Calculated properties

1. a Si vacancy near the interface of HfSiO4 on Si(001), 0.4 Å into the Si from interface 1, the upper (001) face of Si against HfSiO4, at a site bonded to 2 O + 2 Si: DFT (r2SCAN) (remark: one site in one model; a metastable level in HSE06; includes a wider rearrangement of the stack; not converged with the cell's size; the same calculation in HSE06 missed its lab check) defect level (-1/-2) above E_V of silicon 0.64 eV